Relaxed structures from a DFT study of Cu at the coincidence interface of Rh(111) with TiN(001)

They can include metastable forms and reference structures, such as a clean host or a free molecule. Learned potentials proposed many of the starting structures, and made any amorphous part.

A periodic cell (CuN44Rh95Ti44), relaxed in r2SCAN with the first 38 atoms held:
184
Lattice="-2.6874 9.3093 0 -10.7495 0 0 0.4083 1.3822 21.9983" pbc="T T T"
N -6.881 10.196 18.382
Ti -6.222 1.343 18.542
N -8.317 1.757 18.542
N -1.761 2.547 18.546
Ti -3.831 2.932 18.534
N -5.904 3.469 18.491
Ti -7.936 3.831 18.547
N -10.029 4.297 18.529
N -3.457 5.067 18.523
Ti -5.543 5.539 18.524
N -7.606 6.022 18.494
N -11.761 6.814 18.474
N -5.158 7.612 18.507
Ti -7.256 8.15 18.543
N -9.307 8.539 18.509
Ti -4.852 9.744 18.547
Ti -10.439 2.173 18.62
Ti -1.404 4.754 18.635
Ti -9.648 6.369 18.592
Ti -3.11 7.27 18.577
Ti -11.348 8.917 18.623
N -2.752 9.334 18.558
Rh -2.211 2.111 20.636
Rh -3.568 4.478 20.612
Rh -7.611 6.613 20.608
Rh -4.902 6.829 20.635
Rh -8.946 8.991 20.632
Rh -7.676 2.021 20.659
Rh -6.253 4.283 20.658
Rh -3.489 9.085 20.696
Rh -4.891 2.052 20.825
Rh -9.053 4.38 20.77
Rh -6.227 9.084 20.819
Rh -2.175 6.724 20.885
Rh -10.283 2.064 21.022
Rh -0.878 4.394 21.004
Rh -10.323 6.718 20.964
Rh -11.631 9.037 21.001
Rh -6.692 4.526 0.901
Rh -8.05 6.849 0.939
Rh -8.052 2.207 0.958
Rh -5.348 2.22 0.962
Rh -2.687 2.224 1.024
Rh -9.37 4.546 1.044
Rh -4.019 4.576 0.958
Rh -5.345 6.895 0.977
Rh -9.407 9.18 0.957
Rh -6.692 9.211 0.989
Rh -10.704 6.89 1.122
Rh -2.66 6.864 1.103
Rh -4.017 9.193 1.056
Rh -10.702 2.217 1.16
Rh -1.306 4.539 1.153
Rh -12.045 9.21 1.152
Rh -5.367 3.763 3.133
Rh -6.697 1.44 3.185
Rh -4.034 1.434 3.172
Rh -1.338 1.432 3.238
Rh -8.025 3.764 3.187
Rh -2.695 3.763 3.218
Rh -9.36 6.092 3.238
Rh -6.708 6.081 3.153
Rh -4.039 6.09 3.195
Rh -8.049 8.413 3.174
Rh -5.38 8.415 3.189
Rh -9.352 1.442 3.285
Rh -10.7 3.768 3.28
Rh -12.056 6.092 3.271
Rh -10.697 8.423 3.286
Rh -2.667 8.414 3.252
Rh -5.385 0.648 5.403
Rh -2.69 0.645 5.371
Rh -10.722 0.658 5.413
Rh -6.718 2.974 5.412
Rh -4.044 2.98 5.366
Rh -1.323 2.983 5.387
Rh -8.049 5.307 5.447
Rh -5.39 5.31 5.364
Rh -2.67 5.307 5.374
Rh -12.06 7.649 5.45
Rh -6.734 7.635 5.385
Rh -4.023 7.625 5.372
Rh -8.032 0.659 5.494
Rh -9.367 2.992 5.47
Rh -10.71 5.326 5.468
Rh -9.39 7.643 5.478
Rh -2.679 2.2 7.506
Rh -4.031 4.544 7.499
Rh -1.334 4.524 7.545
Rh -2.677 6.844 7.535
Rh -5.39 6.863 7.532
Rh -4.022 9.168 7.519
Rh -10.74 2.206 7.569
Rh -5.381 2.192 7.57
Rh -6.713 4.513 7.6
Rh -12.084 9.187 7.632
Rh -6.73 9.183 7.553
Rh -8.019 2.213 7.733
Rh -9.365 4.551 7.722
Rh -10.728 6.88 7.716
Rh -8.068 6.86 7.66
Rh -9.381 9.174 7.787
Rh -3.99 1.431 9.705
Rh -1.334 1.405 9.75
Rh -5.306 3.747 9.717
Rh -2.683 3.744 9.719
Cu -6.675 6.032 9.68
Rh -4.033 6.06 9.692
Rh -5.359 8.398 9.701
Rh -9.465 1.421 9.797
Rh -10.814 3.719 9.761
Rh -1.417 6.04 9.78
Rh -2.731 8.382 9.775
Rh -7.938 8.31 10.013
Rh -10.832 8.446 10.042
Rh -6.655 1.398 10.076
Rh -8.05 3.764 10.101
Rh -9.461 6.089 10.085
Ti -1.729 2.638 12.009
Ti -3.432 5.094 11.981
Ti -5.097 7.602 12.014
Ti -4.128 0.844 12.074
Ti -8.366 1.759 12.113
Ti -5.876 3.43 12.087
Ti -10.071 4.273 12.099
Ti -11.798 6.85 12.097
Ti -2.736 9.453 12.08
N -6.265 1.332 12.184
N -7.969 3.863 12.207
Ti -7.586 5.98 12.203
N -9.669 6.372 12.199
N -7.24 8.072 12.151
Ti -9.327 8.53 12.157
N -11.375 8.921 12.178
N -10.42 2.19 12.321
N -3.805 3.009 12.301
N -1.378 4.709 12.335
N -5.529 5.551 12.277
N -3.073 7.239 12.301
N -4.778 9.787 12.284
N -6.866 10.2 14.242
Ti -6.265 1.332 14.289
N -8.338 1.742 14.273
Ti -10.421 2.177 14.334
N -1.738 2.588 14.311
Ti -3.798 3.002 14.281
N -5.89 3.433 14.266
Ti -7.975 3.852 14.308
N -10.051 4.286 14.292
Ti -1.382 4.72 14.308
N -3.446 5.123 14.305
Ti -5.502 5.542 14.3
N -7.607 5.973 14.265
Ti -9.696 6.384 14.298
N -11.758 6.823 14.278
Ti -3.086 7.251 14.297
N -5.156 7.663 14.271
Ti -7.227 8.091 14.285
N -9.315 8.512 14.258
Ti -11.399 8.93 14.316
N -2.712 9.361 14.286
Ti -4.775 9.775 14.289
N -6.265 1.327 16.412
Ti -8.343 1.736 16.412
Ti -1.739 2.584 16.445
N -3.816 3.005 16.434
Ti -5.895 3.45 16.387
N -7.973 3.861 16.431
Ti -10.05 4.277 16.441
Ti -3.442 5.107 16.444
N -5.525 5.547 16.436
Ti -7.609 6.005 16.375
N -9.682 6.403 16.434
Ti -11.759 6.821 16.435
Ti -5.156 7.639 16.403
N -7.238 8.092 16.414
Ti -9.32 8.53 16.378
Ti -2.718 9.358 16.433
N -4.792 9.769 16.439
Ti -6.867 10.188 16.358
N -10.414 2.162 16.482
N -1.373 4.693 16.479
N -3.083 7.232 16.458
N -11.394 8.94 16.451

A periodic cell (CuN44Rh95Ti44), relaxed in r2SCAN with the first 38 atoms held:
184
Lattice="-2.6874 9.3093 0 -10.7495 0 0 0.4083 1.3822 21.9983" pbc="T T T"
N -6.881 10.196 18.382
Ti -6.222 1.343 18.542
N -8.317 1.757 18.542
N -1.761 2.547 18.546
Ti -3.831 2.932 18.534
N -5.904 3.469 18.491
Ti -7.936 3.831 18.547
N -10.029 4.297 18.529
N -3.457 5.067 18.523
Ti -5.543 5.539 18.524
N -7.606 6.022 18.494
N -11.761 6.814 18.474
N -5.158 7.612 18.507
Ti -7.256 8.15 18.543
N -9.307 8.539 18.509
Ti -4.852 9.744 18.547
Ti -10.439 2.173 18.62
Ti -1.404 4.754 18.635
Ti -9.648 6.369 18.592
Ti -3.11 7.27 18.577
Ti -11.348 8.917 18.623
N -2.752 9.334 18.558
Rh -2.211 2.111 20.636
Rh -3.568 4.478 20.612
Rh -7.611 6.613 20.608
Rh -4.902 6.829 20.635
Rh -8.946 8.991 20.632
Rh -7.676 2.021 20.659
Rh -6.253 4.283 20.658
Rh -3.489 9.085 20.696
Rh -4.891 2.052 20.825
Rh -9.053 4.38 20.77
Rh -6.227 9.084 20.819
Rh -2.175 6.724 20.885
Rh -10.283 2.064 21.022
Rh -0.878 4.394 21.004
Rh -10.323 6.718 20.964
Rh -11.631 9.037 21.001
Rh -6.696 4.522 0.901
Rh -8.055 6.848 0.942
Rh -8.056 2.205 0.959
Rh -5.351 2.218 0.963
Rh -2.689 2.221 1.024
Rh -9.375 4.545 1.048
Rh -4.022 4.572 0.961
Rh -5.347 6.892 0.977
Rh -9.409 9.172 0.955
Rh -6.696 9.207 0.991
Rh -10.707 6.882 1.13
Rh -2.662 6.86 1.105
Rh -4.02 9.19 1.056
Rh -10.706 2.215 1.161
Rh -1.309 4.536 1.155
Rh -12.047 9.207 1.151
Rh -5.373 3.758 3.141
Rh -6.711 6.075 3.146
Rh -6.703 1.431 3.174
Rh -4.037 1.43 3.171
Rh -1.341 1.427 3.238
Rh -8.029 3.757 3.189
Rh -2.699 3.757 3.22
Rh -4.044 6.084 3.198
Rh -8.055 8.409 3.187
Rh -5.381 8.41 3.189
Rh -9.356 1.438 3.288
Rh -10.704 3.763 3.285
Rh -12.062 6.086 3.279
Rh -9.363 6.087 3.254
Rh -10.706 8.418 3.284
Rh -2.668 8.409 3.254
Rh -5.389 0.64 5.39
Rh -2.693 0.639 5.371
Rh -10.728 0.652 5.416
Rh -6.724 2.968 5.419
Rh -4.05 2.973 5.369
Rh -1.328 2.976 5.391
Rh -8.06 5.302 5.438
Rh -5.394 5.298 5.368
Rh -2.68 5.295 5.381
Rh -6.738 7.625 5.381
Rh -4.024 7.62 5.374
Rh -8.033 0.65 5.494
Rh -9.374 2.984 5.478
Rh -10.721 5.315 5.479
Rh -12.063 7.64 5.457
Rh -9.39 7.631 5.508
Rh -2.691 2.195 7.51
Rh -4.048 4.522 7.524
Rh -2.688 6.829 7.537
Rh -5.386 6.855 7.512
Rh -6.738 9.178 7.54
Rh -4.026 9.162 7.527
Rh -10.75 2.195 7.578
Rh -5.388 2.179 7.562
Rh -6.73 4.513 7.597
Rh -1.35 4.513 7.558
Rh -12.088 9.18 7.633
Rh -8.023 2.205 7.737
Rh -9.379 4.537 7.728
Rh -8.058 6.838 7.699
Rh -10.739 6.868 7.719
Rh -9.386 9.169 7.788
Cu -5.357 3.714 9.629
Rh -3.995 1.421 9.681
Rh -2.694 3.719 9.737
Rh -4.055 6.052 9.708
Rh -5.37 8.388 9.692
Rh -9.474 1.401 9.801
Rh -1.347 1.404 9.766
Rh -10.836 3.711 9.779
Rh -6.653 6.02 9.783
Rh -1.433 6.03 9.782
Rh -2.737 8.362 9.781
Rh -7.956 8.341 10.023
Rh -10.836 8.44 10.044
Rh -6.646 1.403 10.073
Rh -8.066 3.732 10.092
Rh -9.464 6.089 10.1
Ti -1.72 2.644 12.05
Ti -3.407 5.112 11.993
Ti -5.107 7.589 12.018
Ti -4.13 0.85 12.064
Ti -8.365 1.765 12.113
Ti -10.069 4.272 12.1
Ti -7.606 5.973 12.117
Ti -11.79 6.852 12.097
Ti -2.735 9.45 12.072
N -6.267 1.343 12.185
Ti -5.857 3.444 12.219
N -7.963 3.859 12.206
N -9.671 6.378 12.204
N -7.246 8.09 12.165
Ti -9.33 8.544 12.163
N -11.375 8.925 12.18
N -10.413 2.19 12.322
N -3.813 3.027 12.262
N -1.367 4.718 12.338
N -5.504 5.519 12.256
N -3.073 7.246 12.301
N -4.781 9.79 12.274
N -4.177 0.896 14.237
Ti -6.264 1.322 14.287
N -8.337 1.744 14.278
Ti -10.421 2.173 14.335
N -1.735 2.59 14.3
Ti -3.786 3.005 14.292
N -5.889 3.435 14.264
Ti -7.985 3.863 14.308
N -10.048 4.288 14.293
Ti -1.375 4.731 14.315
N -3.442 5.126 14.306
Ti -5.51 5.558 14.296
N -7.602 5.976 14.262
Ti -9.684 6.386 14.304
N -11.755 6.828 14.278
Ti -3.083 7.254 14.296
N -5.156 7.664 14.261
Ti -7.233 8.092 14.282
N -9.316 8.516 14.26
Ti -11.401 8.931 14.317
N -2.713 9.362 14.286
Ti -4.777 9.768 14.283
N -6.265 1.326 16.413
Ti -8.344 1.736 16.414
Ti -1.74 2.583 16.437
N -3.814 3.006 16.431
Ti -5.894 3.454 16.362
N -7.974 3.864 16.432
Ti -10.049 4.279 16.441
Ti -3.44 5.109 16.441
N -5.525 5.55 16.431
Ti -7.611 6.008 16.391
N -9.68 6.404 16.435
Ti -11.757 6.823 16.435
Ti -5.156 7.638 16.4
N -7.236 8.092 16.413
Ti -9.317 8.529 16.379
Ti -2.719 9.359 16.434
N -4.792 9.77 16.436
Ti -6.863 10.189 16.358
N -10.414 2.162 16.482
N -1.371 4.694 16.479
N -3.083 7.234 16.458
N -11.394 8.942 16.452

A periodic cell (CuN44Rh95Ti44), relaxed in r2SCAN with the first 38 atoms held:
184
Lattice="-2.6874 9.3093 0 -10.7495 0 0 0.4083 1.3822 21.9983" pbc="T T T"
N -6.881 10.196 18.382
Ti -6.222 1.343 18.542
N -8.317 1.757 18.542
N -1.761 2.547 18.546
Ti -3.831 2.932 18.534
N -5.904 3.469 18.491
Ti -7.936 3.831 18.547
N -10.029 4.297 18.529
N -3.457 5.067 18.523
Ti -5.543 5.539 18.524
N -7.606 6.022 18.494
N -11.761 6.814 18.474
N -5.158 7.612 18.507
Ti -7.256 8.15 18.543
N -9.307 8.539 18.509
Ti -4.852 9.744 18.547
Ti -10.439 2.173 18.62
Ti -1.404 4.754 18.635
Ti -9.648 6.369 18.592
Ti -3.11 7.27 18.577
Ti -11.348 8.917 18.623
N -2.752 9.334 18.558
Rh -2.211 2.111 20.636
Rh -3.568 4.478 20.612
Rh -7.611 6.613 20.608
Rh -4.902 6.829 20.635
Rh -8.946 8.991 20.632
Rh -7.676 2.021 20.659
Rh -6.253 4.283 20.658
Rh -3.489 9.085 20.696
Rh -4.891 2.052 20.825
Rh -9.053 4.38 20.77
Rh -6.227 9.084 20.819
Rh -2.175 6.724 20.885
Rh -10.283 2.064 21.022
Rh -0.878 4.394 21.004
Rh -10.323 6.718 20.964
Rh -11.631 9.037 21.001
Rh -6.678 4.523 0.898
Rh -8.037 6.846 0.939
Rh -8.039 2.207 0.959
Rh -5.334 2.219 0.961
Rh -2.676 2.222 1.025
Rh -9.356 4.543 1.041
Rh -4.007 4.573 0.959
Rh -5.331 6.894 0.972
Rh -9.393 9.176 0.954
Rh -6.678 9.211 0.986
Rh -10.69 6.887 1.116
Rh -2.648 6.861 1.101
Rh -12.03 9.211 1.142
Rh -4.007 9.192 1.055
Rh -10.691 2.216 1.154
Rh -1.293 4.535 1.152
Rh -5.348 3.76 3.135
Rh -6.686 6.077 3.146
Rh -6.676 1.435 3.173
Rh -4.016 1.429 3.175
Rh -1.316 1.428 3.234
Rh -8.003 3.763 3.188
Rh -2.677 3.757 3.217
Rh -9.337 6.089 3.233
Rh -4.021 6.086 3.193
Rh -8.028 8.408 3.174
Rh -5.358 8.412 3.186
Rh -2.645 8.411 3.242
Rh -9.331 1.441 3.276
Rh -10.679 3.767 3.277
Rh -12.038 6.087 3.262
Rh -10.68 8.421 3.268
Rh -5.357 0.648 5.397
Rh -2.664 0.641 5.368
Rh -10.694 0.653 5.403
Rh -6.693 2.972 5.419
Rh -4.019 2.976 5.367
Rh -1.298 2.973 5.38
Rh -10.685 5.311 5.448
Rh -8.023 5.304 5.445
Rh -5.364 5.304 5.363
Rh -2.645 5.302 5.37
Rh -12.028 7.644 5.431
Rh -6.706 7.633 5.38
Rh -3.992 7.624 5.367
Rh -8.003 0.654 5.475
Rh -9.342 2.984 5.464
Rh -9.35 7.631 5.476
Rh -2.647 2.194 7.505
Rh -3.996 4.537 7.496
Rh -1.302 4.515 7.539
Rh -2.641 6.84 7.531
Rh -5.349 6.866 7.508
Rh -3.986 9.166 7.518
Rh -10.71 2.196 7.562
Rh -5.349 2.189 7.575
Rh -6.687 4.513 7.607
Rh -10.703 6.851 7.644
Rh -12.049 9.176 7.616
Rh -6.696 9.185 7.554
Rh -7.989 2.201 7.733
Rh -9.342 4.54 7.713
Rh -8.027 6.847 7.697
Rh -9.336 9.178 7.726
Rh -3.952 1.432 9.704
Rh -1.284 1.396 9.744
Rh -5.282 3.739 9.736
Rh -2.644 3.739 9.716
Rh -4 6.053 9.69
Rh -5.314 8.394 9.696
Rh -9.419 1.391 9.785
Rh -10.783 3.714 9.761
Rh -12.115 6.045 9.766
Rh -6.624 6.041 9.791
Cu -10.745 8.399 9.779
Rh -2.669 8.366 9.777
Rh -7.916 8.36 10.026
Rh -6.667 1.366 10.074
Rh -8.047 3.733 10.095
Rh -9.433 6.131 10.085
Ti -1.736 2.626 12.002
Ti -3.438 5.083 11.972
Ti -5.106 7.59 12.023
Ti -4.151 0.845 12.069
Ti -8.381 1.744 12.105
Ti -5.889 3.432 12.1
Ti -10.086 4.284 12.096
Ti -7.618 5.996 12.12
Ti -11.813 6.872 12.075
Ti -2.722 9.442 12.067
N -6.283 1.333 12.185
N -7.981 3.864 12.207
N -9.699 6.398 12.189
N -7.264 8.094 12.161
Ti -9.385 8.545 12.187
N -10.429 2.192 12.329
N -3.812 3.005 12.306
N -1.389 4.708 12.333
N -5.522 5.534 12.283
N -3.089 7.241 12.295
N -11.398 8.932 12.291
N -4.789 9.788 12.288
N -6.877 10.201 14.243
Ti -6.277 1.336 14.294
N -8.349 1.75 14.287
Ti -10.433 2.182 14.335
N -1.746 2.589 14.313
Ti -3.804 3.004 14.282
N -5.902 3.435 14.266
Ti -7.987 3.864 14.306
N -10.061 4.292 14.289
Ti -1.389 4.725 14.303
N -3.454 5.124 14.309
Ti -5.526 5.548 14.29
N -7.616 5.98 14.26
Ti -9.703 6.389 14.3
N -11.77 6.823 14.284
Ti -3.094 7.245 14.3
N -5.166 7.664 14.267
Ti -7.24 8.091 14.279
N -9.326 8.518 14.264
Ti -11.421 8.94 14.334
N -2.727 9.363 14.301
Ti -4.785 9.773 14.282
N -6.27 1.33 16.415
Ti -8.349 1.741 16.421
Ti -1.744 2.584 16.447
N -3.82 3.006 16.435
Ti -5.901 3.454 16.386
N -7.978 3.865 16.431
Ti -10.054 4.282 16.44
Ti -3.446 5.107 16.444
N -5.529 5.548 16.433
Ti -7.615 6.006 16.388
N -9.686 6.404 16.434
Ti -11.764 6.822 16.439
Ti -5.161 7.638 16.403
N -7.242 8.093 16.412
Ti -9.324 8.529 16.377
Ti -2.723 9.359 16.443
N -4.797 9.77 16.439
Ti -6.87 10.191 16.361
N -10.419 2.164 16.486
N -1.377 4.694 16.478
N -3.089 7.232 16.459
N -11.4 8.943 16.474

A slab (CuN44Rh95Ti44), relaxed in r2SCAN with the first 38 atoms held:
184
Lattice="-2.6874 9.3093 0 -10.7495 0 0 0 0 32.61" pbc="T T F"
N -4.193 0.887 12.735
N -5.904 3.469 12.844
N -7.606 6.022 12.847
N -11.761 6.814 12.827
N -0.064 0.025 12.911
Ti -2.164 0.435 12.9
Ti -6.222 1.343 12.895
N -8.317 1.757 12.895
N -1.761 2.547 12.899
Ti -3.831 2.932 12.887
Ti -7.936 3.831 12.899
N -10.029 4.297 12.882
N -3.457 5.067 12.876
Ti -5.543 5.539 12.877
Ti -9.648 6.369 12.945
Ti -3.11 7.27 12.93
N -5.158 7.612 12.86
Ti -7.256 8.15 12.896
N -9.307 8.539 12.862
Ti -10.439 2.173 12.973
Ti -1.404 4.754 12.988
Ti -11.348 8.917 12.976
Rh -7.676 2.021 15.012
Rh -2.211 2.111 14.989
Rh -6.253 4.283 15.011
Rh -3.568 4.478 14.965
Rh -7.611 6.613 14.961
Rh -4.902 6.829 14.988
Rh -8.946 8.991 14.985
Rh -3.489 9.085 15.049
Rh -9.053 4.38 15.123
Rh -4.891 2.052 15.178
Rh -2.175 6.724 15.238
Rh -6.227 9.084 15.172
Rh -10.323 6.718 15.317
Rh -10.283 2.064 15.375
Rh -11.627 4.394 15.357
Rh -11.631 9.037 15.354
N -2.106 0.466 6.51
N -6.268 1.318 6.505
N -10.417 2.161 6.524
N -3.818 3.008 6.507
N -7.977 3.856 6.516
N -1.376 4.698 6.519
N -5.529 5.545 6.509
N -9.686 6.393 6.516
N -3.086 7.236 6.519
N -7.241 8.084 6.502
N -11.396 8.932 6.518
Ti -0.032 0.046 6.689
Ti -4.185 0.891 6.658
Ti -8.344 1.738 6.687
Ti -1.737 2.585 6.686
Ti -5.9 3.433 6.672
Ti -10.052 4.276 6.686
Ti -3.448 5.12 6.682
Ti -7.612 5.971 6.677
Ti -11.761 6.815 6.68
Ti -5.159 7.658 6.675
Ti -9.324 8.508 6.677
N -4.187 0.891 8.623
N -5.896 3.43 8.644
N -0.032 0.045 8.669
Ti -2.11 0.463 8.67
Ti -6.264 1.319 8.665
N -8.343 1.737 8.665
Ti -10.416 2.161 8.695
N -1.741 2.583 8.666
Ti -3.819 3.006 8.666
Ti -7.976 3.856 8.678
N -10.052 4.276 8.664
Ti -1.374 4.699 8.682
N -3.451 5.123 8.663
Ti -5.529 5.547 8.67
N -7.609 5.969 8.654
Ti -9.687 6.393 8.678
N -11.76 6.815 8.655
Ti -3.084 7.235 8.68
N -5.164 7.662 8.65
Ti -7.241 8.087 8.661
N -9.321 8.509 8.652
Ti -11.398 8.932 8.684
Ti -4.186 0.886 10.699
Ti -5.901 3.45 10.719
Ti -7.619 5.996 10.734
Ti -5.155 7.638 10.73
Ti -9.326 8.521 10.732
Ti -0.033 0.042 10.762
N -2.106 0.458 10.8
N -6.27 1.323 10.792
Ti -8.345 1.738 10.752
N -10.417 2.158 10.837
Ti -1.737 2.578 10.754
N -3.818 3.003 10.791
N -7.976 3.858 10.809
Ti -10.054 4.28 10.769
N -1.373 4.693 10.83
Ti -3.437 5.101 10.754
N -5.529 5.545 10.795
N -9.684 6.399 10.814
Ti -11.759 6.814 10.769
N -3.085 7.234 10.818
N -7.243 8.088 10.789
N -11.397 8.936 10.827
Rh -6.308 1.256 17.309
Rh -3.591 1.291 17.346
Rh -7.641 3.594 17.307
Rh -4.934 3.611 17.323
Rh -6.278 5.913 17.26
Rh -3.607 5.964 17.317
Rh -7.637 8.238 17.3
Rh -4.93 8.283 17.337
Rh -0.925 1.274 17.412
Rh -2.278 3.615 17.378
Rh -8.958 5.931 17.387
Rh -8.951 1.288 17.494
Rh -10.296 3.605 17.502
Rh -11.651 5.929 17.501
Rh -13.005 8.257 17.454
Rh -10.293 8.272 17.463
Rh -4.936 0.497 19.525
Rh -6.277 2.831 19.521
Rh -3.606 2.832 19.539
Rh -7.607 5.154 19.525
Rh -4.941 5.159 19.502
Rh -6.28 7.474 19.505
Rh -10.319 0.499 19.611
Rh -7.603 0.505 19.602
Rh -2.269 0.502 19.561
Rh -8.949 2.836 19.621
Rh -0.926 2.828 19.594
Rh -10.298 5.157 19.616
Rh -2.276 5.158 19.584
Rh -11.653 7.484 19.616
Rh -8.946 7.479 19.575
Rh -3.617 7.486 19.562
Rh -6.283 9.03 21.75
Rh -4.941 2.047 21.758
Rh -10.313 2.058 21.794
Rh -7.613 2.053 21.785
Rh -2.262 2.052 21.767
Rh -11.657 4.383 21.782
Rh -8.954 4.38 21.78
Rh -6.278 4.375 21.759
Rh -3.607 4.38 21.759
Rh -10.303 6.71 21.791
Rh -7.615 6.701 21.763
Rh -4.945 6.705 21.75
Rh -2.252 6.708 21.78
Rh -11.656 9.043 21.788
Rh -8.96 9.03 21.776
Rh -3.6 9.029 21.778
Rh -3.599 1.268 23.939
Rh -0.912 1.273 23.948
Rh -4.939 3.598 23.945
Rh -2.254 3.604 23.94
Rh -6.283 5.931 23.947
Rh -3.601 5.931 23.94
Rh -4.949 8.257 23.944
Rh -8.965 1.279 23.964
Rh -6.275 1.263 23.959
Rh -10.308 3.612 23.955
Rh -7.619 3.605 23.959
Rh -11.651 5.935 23.959
Rh -8.96 5.947 23.967
Rh -7.632 8.245 23.958
Rh -12.997 8.261 23.953
Rh -10.298 8.253 23.968
Rh -10.312 0.499 26.105
Rh -7.622 0.499 26.107
Rh -4.936 0.499 26.102
Rh -2.257 0.504 26.097
Rh -8.963 2.832 26.109
Rh -6.284 2.824 26.113
Rh -3.6 2.812 26.096
Rh -0.905 2.838 26.101
Rh -4.939 5.149 26.103
Rh -2.253 5.146 26.099
Rh -10.319 5.154 26.102
Rh -7.616 5.155 26.106
Rh -11.664 7.481 26.102
Rh -6.272 7.467 26.101
Rh -3.596 7.48 26.1
Cu -8.966 7.48 26.155

A slab (CuN44Rh95Ti44), relaxed in r2SCAN with the first 38 atoms held:
184
Lattice="-2.6874 9.3093 0 -10.7495 0 0 0 0 32.61" pbc="T T F"
N -4.193 0.887 12.735
N -5.904 3.469 12.844
N -7.606 6.022 12.847
N -11.761 6.814 12.827
N -0.064 0.025 12.911
Ti -2.164 0.435 12.9
Ti -6.222 1.343 12.895
N -8.317 1.757 12.895
N -1.761 2.547 12.899
Ti -3.831 2.932 12.887
Ti -7.936 3.831 12.899
N -10.029 4.297 12.882
N -3.457 5.067 12.876
Ti -5.543 5.539 12.877
Ti -9.648 6.369 12.945
Ti -3.11 7.27 12.93
N -5.158 7.612 12.86
Ti -7.256 8.15 12.896
N -9.307 8.539 12.862
Ti -10.439 2.173 12.973
Ti -1.404 4.754 12.988
Ti -11.348 8.917 12.976
Rh -7.676 2.021 15.012
Rh -2.211 2.111 14.989
Rh -6.253 4.283 15.011
Rh -3.568 4.478 14.965
Rh -7.611 6.613 14.961
Rh -4.902 6.829 14.988
Rh -8.946 8.991 14.985
Rh -3.489 9.085 15.049
Rh -9.053 4.38 15.123
Rh -4.891 2.052 15.178
Rh -2.175 6.724 15.238
Rh -6.227 9.084 15.172
Rh -10.323 6.718 15.317
Rh -10.283 2.064 15.375
Rh -11.627 4.394 15.357
Rh -11.631 9.037 15.354
N -2.106 0.466 6.51
N -6.268 1.318 6.505
N -10.417 2.161 6.523
N -3.818 3.008 6.506
N -7.977 3.856 6.516
N -1.376 4.698 6.519
N -5.529 5.545 6.509
N -9.686 6.393 6.515
N -3.086 7.236 6.518
N -7.241 8.084 6.501
N -11.396 8.932 6.517
Ti -0.032 0.046 6.688
Ti -4.185 0.891 6.657
Ti -8.344 1.738 6.686
Ti -1.737 2.585 6.685
Ti -5.9 3.433 6.671
Ti -10.052 4.276 6.686
Ti -3.448 5.12 6.681
Ti -7.612 5.971 6.677
Ti -11.761 6.815 6.679
Ti -5.159 7.658 6.674
Ti -9.324 8.508 6.676
N -4.187 0.891 8.623
N -5.896 3.43 8.643
N -5.164 7.662 8.649
N -0.032 0.045 8.668
Ti -2.11 0.463 8.669
Ti -6.264 1.319 8.665
N -8.343 1.737 8.664
Ti -10.416 2.161 8.694
N -1.741 2.583 8.665
Ti -3.819 3.006 8.666
Ti -7.976 3.856 8.678
N -10.052 4.276 8.664
Ti -1.374 4.699 8.681
N -3.451 5.123 8.662
Ti -5.529 5.547 8.669
N -7.609 5.969 8.653
Ti -9.687 6.393 8.678
N -11.76 6.815 8.655
Ti -3.084 7.235 8.68
Ti -7.241 8.087 8.661
N -9.321 8.509 8.651
Ti -11.398 8.932 8.684
Ti -4.185 0.886 10.699
Ti -5.902 3.45 10.719
Ti -7.619 5.996 10.734
Ti -5.155 7.638 10.73
Ti -9.326 8.521 10.732
Ti -0.033 0.042 10.761
N -2.106 0.458 10.8
N -6.27 1.323 10.791
Ti -8.345 1.738 10.752
N -10.417 2.158 10.836
Ti -1.737 2.578 10.754
N -3.818 3.003 10.791
N -7.976 3.858 10.808
Ti -10.054 4.28 10.768
N -1.373 4.693 10.83
Ti -3.437 5.101 10.754
N -5.529 5.545 10.794
N -9.684 6.399 10.814
Ti -11.759 6.814 10.769
N -3.085 7.234 10.817
N -7.243 8.088 10.789
N -11.397 8.936 10.826
Rh -6.304 1.253 17.319
Rh -3.594 1.291 17.343
Rh -7.644 3.589 17.306
Rh -4.936 3.615 17.33
Rh -6.279 5.911 17.257
Rh -3.609 5.965 17.314
Rh -7.637 8.234 17.296
Rh -4.934 8.281 17.341
Rh -0.929 1.275 17.403
Rh -2.279 3.616 17.377
Rh -8.96 5.927 17.388
Rh -8.956 1.281 17.496
Rh -10.3 3.606 17.501
Rh -11.653 5.93 17.502
Rh -13.007 8.255 17.452
Rh -10.294 8.268 17.463
Rh -4.934 0.493 19.529
Rh -6.281 2.829 19.519
Rh -3.608 2.827 19.536
Rh -7.609 5.153 19.527
Rh -4.941 5.158 19.505
Rh -6.28 7.473 19.508
Rh -10.324 0.501 19.605
Rh -7.605 0.502 19.6
Rh -2.268 0.5 19.554
Rh -8.948 2.834 19.612
Rh -0.929 2.829 19.593
Rh -10.3 5.155 19.619
Rh -2.279 5.159 19.584
Rh -11.657 7.484 19.619
Rh -8.946 7.476 19.572
Rh -3.621 7.487 19.564
Rh -4.946 6.697 21.747
Rh -4.941 2.048 21.758
Rh -2.262 2.038 21.766
Rh -10.313 2.058 21.787
Rh -7.615 2.053 21.78
Rh -11.661 4.383 21.784
Rh -8.956 4.383 21.783
Rh -6.277 4.371 21.759
Rh -3.605 4.376 21.759
Rh -10.306 6.71 21.793
Rh -7.608 6.702 21.767
Rh -2.264 6.712 21.784
Rh -11.653 9.042 21.794
Rh -8.961 9.029 21.776
Rh -6.291 9.026 21.751
Rh -3.597 9.033 21.772
Rh -6.275 1.274 23.95
Rh -3.594 1.255 23.941
Rh -0.918 1.273 23.946
Rh -4.935 3.596 23.941
Rh -2.258 3.599 23.946
Rh -6.27 5.926 23.947
Rh -3.607 5.938 23.942
Cu -4.943 8.251 23.903
Rh -8.963 1.292 23.956
Rh -10.315 3.608 23.957
Rh -7.617 3.605 23.958
Rh -11.662 5.932 23.962
Rh -8.962 5.924 23.965
Rh -7.62 8.249 23.952
Rh -13.006 8.263 23.954
Rh -10.309 8.259 23.962
Rh -10.317 0.504 26.092
Rh -7.622 0.502 26.107
Rh -4.932 0.489 26.096
Rh -2.252 0.482 26.066
Rh -8.968 2.833 26.11
Rh -6.278 2.821 26.108
Rh -3.598 2.814 26.094
Rh -0.909 2.824 26.099
Rh -7.617 5.15 26.113
Rh -2.259 5.149 26.098
Rh -10.314 5.163 26.11
Rh -4.936 5.154 26.093
Rh -11.663 7.487 26.106
Rh -8.962 7.481 26.111
Rh -6.265 7.48 26.067
Rh -3.607 7.488 26.067
